{"formula": "rhombohedral Ge4Si3", "sg": "No. 160", "case": "-2.4% (0001) biaxial strain", "xc": "DFT (PBEsol)", "elastic strain energy [meV/atom]": 16.23, "average in-plane normal stress (+ tensile, − compressive) [GPa]": -5.092}